Relaxed structures from a DFT study of these cases:
- an O vacancy with added S near the interface of amorphous HfO2 on amorphous InGa3Zn2O8
- an O vacancy near the interface of amorphous HfO2 on amorphous InGa3Zn2O8

They can include metastable forms and reference structures, such as a clean host or a free molecule. Learned potentials proposed many of the starting structures, and made any amorphous part.

A periodic cell (Ga30Hf40In10O159SZn20, charge +6), relaxed in HSE06:
260
Lattice="11 0 0 0 11 0 0 0 25.96" pbc="T T T"
Ga 0.87 4.933 0.236
O 0.594 1.399 0.521
Ga 1.841 9.345 0.575
O 4.447 10.96 0.644
O 4.543 5.729 0.717
O 0.721 7.915 0.658
O 10.229 5.835 0.922
O 3.503 8.477 0.913
Zn 4.863 1.879 0.964
In 9.657 2.424 1.054
O 7.763 9.826 1.394
O 1.814 5.617 1.705
O 7.318 5.934 1.68
Zn 7.319 0.769 1.777
Zn 7.107 7.941 1.78
In 9.838 9.885 1.936
O 1.008 10.328 1.949
Zn 5.766 4.634 2.045
O 3.229 1.986 2.089
Ga 4.591 9.783 2.091
Ga 1.444 1.352 2.203
O 6.214 2.683 2.153
Zn 2.744 3.881 2.291
Ga 0.382 6.924 2.303
In 3.411 6.843 2.448
O 9.518 7.849 2.405
O 9.358 0.882 2.495
O 8.893 3.64 2.547
O 0.887 3.162 2.593
Ga 8.994 5.481 2.558
O 5.296 8.087 2.802
O 5.86 0.075 3.005
O 1.668 7.928 3.187
O 4.178 4.858 3.292
O 3.417 10.219 3.433
Zn 7.511 2.855 3.638
O 10.646 5.74 3.569
Zn 4.127 1.077 3.652
Ga 1.608 9.743 3.715
O 1.223 0.757 4.055
Ga 0.477 4.193 4.07
O 8.194 6.103 4.227
O 10.238 9.769 4.235
In 10.124 0.922 4.516
In 9.108 7.963 4.501
Ga 6.811 10.634 4.495
O 3.638 6.986 4.705
Ga 5.52 7.846 4.65
O 7.146 8.863 4.678
O 8.038 1.031 4.918
O 10.461 3.009 5.081
Ga 3.716 5.121 5.088
O 3.725 2.033 5.221
O 6.7 3.61 5.17
O 1.899 4.723 5.192
Ga 7.349 5.245 5.577
O 1.731 9.432 5.579
O 5.89 6.356 5.677
O 5.928 0.214 6.007
In 1.988 1.254 6.007
Ga 2.817 8.06 5.954
Zn 5.141 2.883 6.147
O 4.611 8.705 6.291
O 9.869 7.852 6.433
Zn 10.965 9.459 6.383
O 10.913 0.473 6.571
Ga 7.494 1.138 6.72
Ga 10.601 3.31 6.865
O 4.122 4.52 6.861
Zn 1.779 5.229 7.14
Ga 4.754 10.364 7.096
O 8.223 5.231 7.239
Zn 5.58 7.251 7.335
O 3.094 0.078 7.412
O 1.286 2.704 7.375
O 2.209 7.177 7.435
O 10.875 5.014 7.457
Ga 9.672 6.408 7.499
O 6.371 2.307 7.591
O 9.203 2.318 7.598
O 8.378 10.782 7.683
Ga 9.985 0.631 8.224
O 7.208 7.724 8.244
O 0.324 9.845 8.549
In 7.799 3.582 8.564
Ga 7.414 9.48 8.644
O 5.742 10.332 8.665
Ga 4.407 4.604 8.753
Ga 2.136 10.378 8.819
O 4.625 6.63 8.932
Zn 2.045 2.776 9.066
Zn 5.579 1.387 9.247
Ga 2.866 7.261 9.18
O 2.587 5.158 9.253
O 10.13 6.995 9.265
O 4.055 2.818 9.391
O 6.205 4.64 9.479
O 3.296 9.112 9.486
Ga 10.407 8.779 9.758
O 1.959 0.802 9.947
O 7.335 1.861 10
In 6.466 6.671 9.99
O 8.689 9.446 10.03
O 9.996 1.052 10.113
O 8.927 4.065 10.417
Ga 9.534 5.832 10.609
O 1.792 7.142 10.737
Ga 4.704 9.715 10.661
O 6.228 8.625 10.798
O 4.914 0.518 10.907
O 1.666 3.278 10.966
Ga 1.82 5.232 10.988
Zn 0.555 0.29 11.139
Ga 8.367 0.784 11.069
In 3.4 1.857 11.227
O 8.156 6.815 11.221
Zn 7.278 3.329 11.339
O 0.201 9.389 11.352
O 10.984 5.168 11.519
Ga 7.898 8.694 11.687
In 10.579 3.055 11.81
O 5.334 5.89 12.128
Ga 1.111 8.044 12.241
O 4.173 9.085 12.332
O 8.302 10.447 12.36
S 5.691 4.507 12.519
O 7.785 1.895 12.595
O 4.384 3.681 12.67
O 10.89 1.204 12.773
O 2.697 0.859 12.864
O 2.168 5.708 12.886
O 10.591 7.318 13.06
Zn 5.527 8.034 13.142
O 7.404 8.187 13.414
O 9.507 4.115 13.515
Zn 9.895 10.554 13.49
O 1.087 3.413 13.602
Hf 0.043 5.485 13.649
Zn 3.271 10.114 13.6
Ga 2.749 4.171 13.84
O 1.969 8.498 13.833
O 6.351 4.529 13.883
Hf 7.219 0.903 14.267
Hf 1.451 1.422 14.3
Zn 8.653 7.501 14.573
Hf 2.959 7.062 14.846
O 3.901 5.236 14.865
O 0.229 10.797 14.949
O 4.797 7.865 14.968
O 5.614 1.983 15.059
O 5.874 10.479 15.109
O 8.644 10.772 15.076
O 3.016 2.739 15.226
O 9.652 5.991 15.21
Hf 8.574 4.21 15.332
O 1.276 5.772 15.305
O 8.369 2.238 15.384
O 2.748 10.897 15.404
Hf 5.092 3.838 15.614
O 0.551 2.121 16.064
Hf 9.826 1.027 16.25
Hf 4.553 0.571 16.339
Hf 6.045 8.833 16.339
O 6.836 4.705 16.393
O 7.736 7.674 16.359
Hf 1.13 9.553 16.417
O 2.471 7.927 16.574
O 10.673 7.976 16.71
O 9.817 4.23 16.929
Hf 0.017 5.951 16.884
Hf 2.114 2.9 17.209
O 4.245 3.761 17.357
O 4.614 9.824 17.397
O 10.299 10.414 17.418
O 5.93 1.245 17.712
O 5.309 7.387 17.701
Hf 9.001 8.63 17.835
O 3.386 1.468 17.854
O 1.491 4.676 17.875
O 7.344 9.794 17.919
Hf 6.704 6.033 17.976
O 2.001 10.089 18.037
O 9.423 1.73 18.07
Hf 3.425 8.226 18.462
O 1.038 1.981 18.703
O 8.26 6.942 18.814
Hf 10.333 3.467 18.936
O 10.654 5.843 18.895
Hf 5.229 2.829 18.953
O 1.542 7.713 19.175
O 5.926 4.831 19.256
Hf 6.537 0.139 19.428
Hf 10.116 0.278 19.398
Hf 2.687 0.472 19.517
O 3.61 6.373 19.499
O 10.03 8.986 19.513
O 8.744 4.342 19.816
O 6.948 2.193 19.888
Hf 1.628 5.757 19.875
O 3.509 9.538 20.04
O 4.678 1.018 20.064
O 8.365 10.916 20.291
O 0.849 10.845 20.362
O 9.962 2.026 20.54
O 4.119 3.459 20.476
O 0.611 4.016 20.468
Hf 9.389 6.212 20.5
Hf 0.769 8.816 20.718
O 6.206 9.777 20.983
Hf 4.579 5.359 21.148
O 2.404 1.673 21.216
O 0.239 6.816 21.291
Hf 7.731 3.334 21.408
O 8.219 7.584 21.417
Hf 0.595 2.304 21.669
O 2.548 5.653 21.688
O 6.527 4.924 21.819
O 5.263 7.188 21.943
Hf 4.412 9.094 21.909
Hf 8.128 9.568 21.903
O 10.26 9.517 22.016
Hf 4.23 2.083 22.13
O 2.307 8.453 22.079
O 8.968 5.187 22.227
O 6.256 2.241 22.53
O 4.229 0.008 22.551
O 4.185 4.063 22.904
Hf 7.155 6.602 22.904
O 8.721 2.728 23.078
Hf 1.667 6.784 23.128
O 0.443 0.959 23.338
O 0.52 3.475 23.253
O 7.203 8.633 23.502
O 8.674 10.71 23.555
O 0.352 8.229 23.944
Hf 10.677 10.179 23.852
Hf 9.658 4.354 23.993
O 4.276 8.93 24.027
O 3.21 1.768 24.09
Hf 7.13 2.137 24.439
O 3.15 6.368 24.388
O 0.339 5.794 24.493
O 5.847 5.945 24.465
O 8.632 6.351 24.49
O 6.108 0.274 24.629
Hf 3.948 10.872 24.593
Hf 1.302 2.2 24.788
Hf 4.161 4.477 24.83
O 1.937 10.372 25.026
O 8.104 3.813 25.234
Hf 7.513 9.93 25.198
O 5.456 3 25.368
Hf 10.222 7.36 25.389
Hf 4.662 7.461 25.38
O 9.627 9.369 25.541
O 10.725 3.514 25.61
O 2.366 3.851 25.613
Zn 7.303 5.475 25.784
O 8.177 1.149 25.948
O 6.345 8.344 25.934

A periodic cell (Ga30Hf40In10O159SZn20, charge +5, net moment 1 μB), relaxed in HSE06:
260
Lattice="11 0 0 0 11 0 0 0 25.96" pbc="T T T"
Ga 0.883 4.927 0.186
O 0.607 1.414 0.513
Ga 1.843 9.354 0.576
O 4.548 5.734 0.72
O 0.655 7.97 0.725
O 4.432 10.941 0.651
O 10.262 5.852 0.929
O 3.493 8.461 0.919
Zn 4.846 1.864 0.95
In 9.695 2.417 1.075
O 7.707 9.93 1.341
O 1.845 5.596 1.663
O 7.267 5.862 1.681
Zn 7.298 0.822 1.76
Zn 7.162 7.946 1.801
In 9.788 9.854 1.891
O 0.994 10.337 1.928
Zn 5.761 4.585 2.041
O 3.221 1.967 2.095
Ga 4.571 9.768 2.115
Ga 1.438 1.319 2.204
O 6.231 2.623 2.153
Zn 2.724 3.855 2.317
Ga 0.466 6.827 2.27
O 9.192 7.821 2.337
In 3.457 6.822 2.447
O 9.351 0.87 2.506
O 8.91 3.658 2.537
Ga 8.958 5.514 2.539
O 0.878 3.146 2.604
O 5.306 8.074 2.821
O 5.821 0.044 3.032
O 1.673 7.874 3.194
O 4.165 4.823 3.302
O 3.352 10.186 3.426
Zn 7.552 2.859 3.636
O 10.63 5.761 3.556
Zn 4.115 1.037 3.651
Ga 1.512 9.688 3.7
O 1.182 0.721 4.053
Ga 0.411 4.165 4.074
O 10.309 9.667 4.08
O 8.188 6.059 4.25
In 10.101 0.823 4.525
In 9.117 7.923 4.482
Ga 6.783 10.598 4.505
O 3.633 6.961 4.712
Ga 5.541 7.814 4.673
O 7.157 8.834 4.697
O 8.039 0.941 4.966
O 10.374 2.96 5.039
O 6.656 3.58 5.132
Ga 3.677 5.098 5.098
O 3.703 1.954 5.236
O 1.852 4.724 5.179
Ga 7.311 5.204 5.573
O 1.714 9.423 5.589
O 5.873 6.329 5.709
Ga 2.823 8.054 5.949
O 5.908 0.158 6.029
In 1.997 1.052 5.973
Zn 5.106 2.847 6.136
O 4.614 8.653 6.315
O 9.887 7.764 6.407
O 10.829 0.293 6.585
Zn 0.024 9.303 6.57
Ga 7.476 1.035 6.769
Ga 10.573 3.204 6.827
O 4.098 4.51 6.869
Zn 1.697 5.268 7.109
Ga 4.779 10.292 7.146
O 1.248 2.543 7.239
O 8.164 5.184 7.245
O 10.823 4.921 7.387
O 2.192 7.196 7.443
Zn 5.503 7.17 7.392
Ga 9.632 6.338 7.506
O 3.1 10.986 7.461
O 9.172 2.223 7.583
O 6.351 2.278 7.559
O 8.309 10.688 7.798
Ga 9.933 0.514 8.24
O 7.163 7.647 8.261
In 7.792 3.542 8.527
O 0.407 9.734 8.643
O 5.754 10.319 8.706
Ga 4.308 4.566 8.789
Ga 7.429 9.358 8.837
Zn 1.929 2.316 8.931
Ga 2.205 10.21 8.883
O 4.57 6.515 9.02
Zn 5.536 1.373 9.187
O 3.894 2.765 9.244
O 2.415 5.261 9.24
O 10.112 6.891 9.227
Ga 2.737 7.218 9.262
O 3.438 8.996 9.489
O 6.174 4.533 9.611
O 2.075 0.616 10.031
O 7.273 1.895 9.956
In 6.487 6.624 10.015
Ga 10.69 8.605 9.957
O 9.934 0.918 10.081
O 8.888 9.254 10.11
O 8.934 4.081 10.388
O 0.961 2.918 10.555
Ga 9.6 5.81 10.626
O 1.328 7.701 10.58
Ga 1.671 4.577 10.748
O 6.369 8.701 10.673
Ga 4.793 9.74 10.653
O 4.955 0.566 10.903
Ga 8.312 0.83 11.01
Zn 0.547 0.429 11.166
In 3.426 1.891 11.207
Zn 7.184 3.424 11.207
O 8.177 6.739 11.257
O 0.101 5.202 11.588
O 3.294 3.999 11.655
Ga 7.991 8.697 11.695
O 0.06 9.606 11.812
In 10.222 3.038 11.895
O 5.58 6.141 12.23
O 4.272 9.125 12.342
O 8.068 10.597 12.337
Ga 1.078 8.095 12.436
O 8.049 2.125 12.471
S 6.012 4.804 12.708
O 2.804 0.942 12.891
O 10.966 1.337 12.859
O 2.108 6.282 13.03
O 10.519 7.369 13.217
Ga 2.849 4.55 13.315
Zn 5.64 8.193 13.262
O 7.518 8.251 13.412
Zn 10.096 10.519 13.357
O 9.605 4.166 13.602
Zn 3.305 10.162 13.583
O 1.328 3.608 13.653
Hf 0.122 5.529 13.741
O 6.745 4.843 14.021
O 1.95 8.67 14.039
Hf 7.386 0.899 14.126
Hf 1.592 1.576 14.323
O 3.998 5.195 14.583
Zn 8.83 7.589 14.559
O 5.791 2.115 14.874
Hf 2.984 7.109 14.86
O 8.826 10.793 14.914
O 4.842 7.911 15.012
O 0.375 10.944 14.992
O 5.995 10.588 15.104
O 8.488 2.243 15.314
O 9.698 5.99 15.285
O 3.279 2.525 15.425
Hf 8.596 4.236 15.403
O 1.35 5.826 15.415
O 2.864 10.893 15.41
Hf 5.085 3.844 15.583
O 0.63 2.275 16.053
Hf 4.599 0.727 16.244
Hf 9.95 1.063 16.18
O 7.788 7.771 16.32
Hf 1.233 9.596 16.35
Hf 6.094 8.944 16.374
O 6.846 4.68 16.484
O 2.544 7.96 16.617
O 10.733 8.017 16.693
Hf 0.046 5.992 16.93
O 9.831 4.27 17.008
Hf 2.19 2.956 17.235
O 4.275 3.919 17.347
O 4.688 9.962 17.421
O 10.33 10.441 17.377
O 5.988 1.373 17.645
O 5.36 7.479 17.73
Hf 9.06 8.669 17.79
O 3.493 1.568 17.911
O 1.512 4.708 17.937
O 7.412 9.871 17.891
O 9.517 1.762 18.027
Hf 6.715 6.074 17.987
O 2.057 10.14 18.012
Hf 3.467 8.294 18.462
O 1.117 2.004 18.708
O 8.305 6.968 18.778
Hf 5.244 2.886 18.92
Hf 10.383 3.488 18.938
O 10.699 5.907 18.936
O 1.582 7.761 19.194
O 5.946 4.897 19.296
Hf 6.555 0.194 19.375
Hf 10.136 0.298 19.357
Hf 2.722 0.514 19.493
O 3.64 6.42 19.506
O 10.054 9.025 19.502
O 8.794 4.376 19.837
O 6.968 2.245 19.863
Hf 1.659 5.797 19.886
O 4.727 1.055 20.059
O 3.521 9.585 20.06
O 0.864 10.882 20.343
O 8.377 10.96 20.267
O 9.999 2.04 20.515
O 4.133 3.491 20.463
O 0.654 4.037 20.488
Hf 9.411 6.257 20.497
Hf 0.796 8.862 20.711
O 6.222 9.812 20.938
Hf 4.605 5.39 21.135
O 2.437 1.677 21.223
O 0.262 6.86 21.313
Hf 7.745 3.367 21.39
O 8.216 7.622 21.399
Hf 0.624 2.313 21.65
O 2.58 5.694 21.701
O 6.544 4.947 21.832
O 5.284 7.219 21.933
Hf 4.445 9.129 21.898
Hf 8.129 9.607 21.871
O 10.267 9.536 22.016
Hf 4.261 2.103 22.111
O 2.322 8.498 22.097
O 8.978 5.248 22.24
O 6.283 2.259 22.52
O 4.275 0.03 22.558
O 4.203 4.071 22.9
Hf 7.167 6.636 22.897
O 8.75 2.749 23.047
Hf 1.681 6.828 23.121
O 0.531 3.478 23.248
O 0.454 0.962 23.326
O 7.18 8.674 23.471
O 8.667 10.731 23.545
Hf 10.665 10.199 23.845
Hf 9.666 4.37 23.968
O 0.361 8.258 23.974
O 4.299 8.947 24.034
O 3.215 1.774 24.087
Hf 7.15 2.173 24.432
O 5.835 5.965 24.446
O 3.147 6.389 24.402
O 0.34 5.819 24.485
O 8.623 6.407 24.504
Hf 3.953 10.886 24.593
O 6.107 0.314 24.659
Hf 1.308 2.203 24.77
Hf 4.169 4.493 24.819
O 1.947 10.377 25.027
O 8.08 3.876 25.163
Hf 7.496 9.946 25.181
O 5.457 3.019 25.385
Hf 10.213 7.376 25.392
Hf 4.676 7.476 25.381
O 9.607 9.386 25.542
O 10.715 3.525 25.6
O 2.371 3.853 25.585
Zn 7.28 5.513 25.772
O 8.223 1.223 25.922
O 6.387 8.309 25.941

A periodic cell (Ga30Hf40In10O159SZn20, charge +5, net moment 1 μB), relaxed in HSE06:
260
Lattice="11 0 0 0 11 0 0 0 25.96" pbc="T T T"
Ga 0.882 4.925 0.188
O 0.603 1.411 0.513
Ga 1.84 9.352 0.574
O 4.545 5.732 0.723
O 0.654 7.968 0.726
O 4.429 10.94 0.651
Zn 4.843 1.863 0.949
O 10.26 5.85 0.932
O 3.49 8.46 0.919
In 9.689 2.418 1.071
O 7.704 9.929 1.342
O 1.842 5.595 1.666
O 7.266 5.86 1.683
Zn 7.295 0.82 1.759
Zn 7.16 7.943 1.796
In 9.786 9.855 1.887
O 0.992 10.336 1.927
Zn 5.758 4.584 2.042
O 3.218 1.965 2.095
Ga 4.568 9.768 2.113
Ga 1.435 1.319 2.202
O 6.228 2.622 2.153
Zn 2.724 3.854 2.317
Ga 0.461 6.826 2.271
O 9.19 7.821 2.335
In 3.452 6.821 2.444
O 9.348 0.87 2.502
O 8.907 3.656 2.538
Ga 8.956 5.511 2.541
O 0.876 3.145 2.603
O 5.303 8.073 2.817
O 5.817 0.044 3.031
O 1.667 7.875 3.196
O 4.163 4.821 3.303
O 3.35 10.183 3.428
Zn 7.548 2.857 3.636
O 10.627 5.759 3.557
Zn 4.112 1.037 3.651
Ga 1.51 9.689 3.698
O 1.178 0.721 4.052
Ga 0.409 4.163 4.072
O 10.3 9.67 4.08
O 8.185 6.057 4.254
In 10.096 0.824 4.52
In 9.106 7.927 4.475
Ga 6.778 10.601 4.505
O 3.625 6.961 4.709
Ga 5.533 7.815 4.667
O 7.148 8.836 4.699
O 8.033 0.947 4.96
O 10.369 2.958 5.035
O 6.652 3.578 5.134
Ga 3.675 5.099 5.097
O 3.698 1.954 5.237
O 1.85 4.721 5.177
Ga 7.303 5.203 5.574
O 1.706 9.425 5.588
O 5.861 6.325 5.698
Ga 2.811 8.053 5.944
O 5.904 0.165 6.028
In 1.99 1.056 5.972
Zn 5.098 2.85 6.138
O 4.603 8.657 6.307
O 9.876 7.771 6.399
O 10.822 0.3 6.585
Zn 0.011 9.311 6.559
Ga 7.473 1.05 6.763
Ga 10.562 3.2 6.823
O 4.092 4.512 6.873
Zn 1.689 5.262 7.104
Ga 4.772 10.295 7.139
O 1.241 2.549 7.237
O 8.148 5.188 7.252
O 10.813 4.92 7.373
O 2.182 7.191 7.438
Zn 5.48 7.169 7.376
Ga 9.626 6.339 7.487
O 3.094 10.987 7.459
O 9.161 2.224 7.583
O 6.346 2.286 7.56
O 8.302 10.694 7.787
Ga 9.925 0.514 8.242
O 7.14 7.656 8.241
In 7.785 3.544 8.541
O 0.396 9.743 8.64
O 5.747 10.318 8.7
Ga 4.29 4.56 8.797
Ga 7.423 9.363 8.816
Zn 1.915 2.313 8.93
Ga 2.198 10.21 8.879
O 4.553 6.512 9.009
Zn 5.524 1.37 9.178
O 3.882 2.757 9.235
O 2.402 5.26 9.245
O 10.131 6.897 9.198
Ga 2.716 7.217 9.258
O 3.427 8.992 9.487
O 6.158 4.532 9.641
O 2.062 0.614 10.029
O 7.249 1.907 9.963
In 6.456 6.635 9.987
Ga 10.683 8.61 9.952
O 9.914 0.922 10.087
O 8.88 9.261 10.094
O 8.94 4.076 10.371
O 0.959 2.914 10.559
Ga 9.626 5.796 10.577
O 1.316 7.709 10.581
O 6.356 8.693 10.669
Ga 4.783 9.737 10.65
Ga 1.676 4.568 10.759
O 4.944 0.561 10.894
Ga 8.288 0.841 11.014
Zn 0.535 0.434 11.168
In 3.418 1.888 11.203
Zn 7.12 3.432 11.224
O 8.196 6.758 11.17
O 3.316 3.995 11.64
O 0.1 5.204 11.585
Ga 7.984 8.722 11.68
O 0.049 9.607 11.819
In 10.202 3.038 11.886
O 4.273 9.124 12.343
O 8.032 10.594 12.329
O 5.725 6.105 12.356
Ga 1.077 8.093 12.443
O 8.023 2.126 12.473
S 6.911 5.279 12.738
O 2.795 0.932 12.882
O 10.961 1.35 12.86
O 2.115 6.29 13.021
O 10.526 7.364 13.236
Ga 2.886 4.569 13.292
Zn 5.646 8.203 13.263
O 7.542 8.183 13.379
Zn 10.118 10.525 13.366
O 1.353 3.624 13.635
O 9.596 4.165 13.606
Zn 3.306 10.16 13.586
Hf 0.131 5.514 13.747
O 1.953 8.667 14.047
Hf 7.388 0.893 14.132
O 6.733 4.676 14.127
Hf 1.605 1.596 14.319
O 4.006 5.193 14.581
Zn 8.892 7.63 14.573
O 5.784 2.078 14.889
Hf 2.999 7.1 14.86
O 8.845 10.784 14.898
O 4.854 7.911 15.013
O 0.397 10.952 14.992
O 6.014 10.568 15.106
O 8.495 2.228 15.324
O 9.706 5.973 15.295
O 3.285 2.532 15.413
Hf 8.606 4.218 15.446
O 1.359 5.822 15.413
O 2.884 10.89 15.41
Hf 5.102 3.841 15.555
O 0.639 2.285 16.049
Hf 4.613 0.721 16.246
Hf 9.968 1.056 16.18
O 7.818 7.797 16.294
Hf 1.252 9.592 16.342
Hf 6.105 8.934 16.383
O 6.867 4.651 16.544
O 2.559 7.954 16.617
O 10.746 8.014 16.683
Hf 0.062 5.991 16.934
O 9.858 4.261 17.031
Hf 2.209 2.969 17.229
O 4.298 3.917 17.336
O 4.702 9.956 17.434
O 10.339 10.435 17.374
O 6 1.36 17.653
O 5.37 7.466 17.728
Hf 9.07 8.665 17.787
O 3.505 1.57 17.903
O 1.538 4.721 17.939
O 7.423 9.862 17.901
O 9.534 1.756 18.027
Hf 6.712 6.053 18.016
O 2.069 10.139 18.004
Hf 3.477 8.291 18.464
O 1.14 2.017 18.703
O 8.314 6.959 18.769
Hf 5.247 2.881 18.917
Hf 10.396 3.481 18.948
O 10.711 5.905 18.942
O 1.589 7.76 19.192
O 5.945 4.89 19.332
Hf 6.555 0.189 19.377
Hf 10.133 0.289 19.359
Hf 2.724 0.517 19.485
O 3.65 6.424 19.515
O 10.059 9.019 19.503
O 8.801 4.373 19.841
O 6.969 2.243 19.866
Hf 1.669 5.797 19.888
O 4.727 1.052 20.058
O 3.518 9.584 20.063
O 0.868 10.879 20.331
O 8.377 10.959 20.272
O 10.009 2.032 20.515
O 4.131 3.485 20.462
O 0.664 4.035 20.495
Hf 9.419 6.257 20.498
Hf 0.806 8.862 20.709
O 6.223 9.806 20.94
Hf 4.609 5.382 21.146
O 2.438 1.667 21.226
O 0.268 6.861 21.315
Hf 7.744 3.366 21.39
O 8.216 7.618 21.396
Hf 0.629 2.31 21.655
O 2.584 5.692 21.706
O 6.546 4.941 21.85
O 5.288 7.215 21.938
Hf 4.446 9.125 21.898
Hf 8.131 9.603 21.871
O 10.272 9.537 22.014
Hf 4.263 2.097 22.109
O 2.323 8.497 22.102
O 8.985 5.251 22.241
O 6.283 2.253 22.521
O 4.277 0.026 22.559
O 4.202 4.064 22.902
Hf 7.171 6.634 22.9
O 8.75 2.748 23.046
Hf 1.681 6.827 23.122
O 0.455 0.96 23.328
O 0.533 3.476 23.253
O 7.184 8.671 23.473
O 8.668 10.729 23.545
Hf 10.666 10.197 23.845
Hf 9.668 4.367 23.968
O 0.358 8.256 23.976
O 4.299 8.943 24.034
O 3.215 1.771 24.089
Hf 7.149 2.171 24.431
O 5.835 5.962 24.45
O 3.146 6.385 24.405
O 0.34 5.817 24.487
O 8.622 6.402 24.508
Hf 3.952 10.883 24.592
O 6.106 0.312 24.66
Hf 1.309 2.2 24.773
Hf 4.169 4.49 24.82
O 1.946 10.375 25.026
O 8.084 3.87 25.167
Hf 7.496 9.945 25.181
O 5.458 3.018 25.386
Hf 10.211 7.374 25.393
Hf 4.675 7.473 25.38
O 9.607 9.385 25.544
O 10.716 3.524 25.602
O 2.371 3.85 25.59
Zn 7.28 5.505 25.774
O 8.22 1.219 25.92
O 6.385 8.308 25.94
